First-principles data

formula	theory	remark	activation barrier Ea for H₂(ads) dissociation calculated with the RPBE functional [eV]	DFT-RPBE energy of side-by-side H₂ dissociation products [eV]
marcasite-type RuSb₂ (101) surface	RPBE	on (101), next to Ru	0.05	-0.36